Calculations on Ba₂SrIn₂AsP₃ [Cm] with SOGGA yield a ΔE_mix vs. C2/m Ba₂SrIn₂As₄ and C2/m Ba₂SrIn₂P₄ of 4.426 meV atom⁻¹.